Task: estimate the ωB97M-V//ωB97X-D3(BJ) result for the gas-phase dissociative electron attachment e⁻ + Ti(NMe2)3(OSiH3) → Ti(NMe2)3⁻ + SiH3O (remark: not checked against measurements; a ground state's spin is unsure).
Answer: thermochemical threshold Eth(0 K) 5.20 eV